DFT results

1. SnTlPm3Ca3N2 (R-3m): r2SCAN+rVV10 ρ_calc 6.32 g cm⁻³, E_hull (compound itself excluded from the hull) 6 meV per atom, total DOS at the Fermi energy 0.06 per eV per atom
2. L12 PdNi3: r2SCAN meta-GGA formation energy per atom 0.04 eV/atom